Compound  Space group  System  Theory  Result
diopside (MgCaSi$_{2}$O$_{6}$)  -  (1 1 $\bar{1}$) face  r²SCAN  surface energy 1.2 J/m²
Si$_{2}$TeO$_{7}$  Pa$\bar{3}$, cubic  -  r²SCAN  formation energy -2.1 eV per atom
Sc$_{2}$AgBa$_{4}$O$_{7}$Br$_{2}$  I4mm, tetragonal  -  r2SCAN+rVV10  bulk modulus 72 GPa
Na$_{7}$O$_{6}$P  Cm, monoclinic  -  GGA-PBEsol  calculated least direct gap 1.91 eV
NdSrON  P4/nmm, tetragonal  face: (0 0 1)  r²SCAN  share of the equilibrium shape on {001} 33 %
Ga$_{5}$Sc$_{18}$AuO$_{36}$  P$\bar{1}$, triclinic  -  HSE  volume 11 Å³ per atom
Re$_{3}$B$_{4}$  P6$_{3}$/mmc, hexagonal  (10$\bar{1}$0) face  r²SCAN  surface energy 3.5 J/m²
Y$_{2}$CaO$_{4}$  Pnma, orthorhombic  -  HSE  calculated band gap 5.3 eV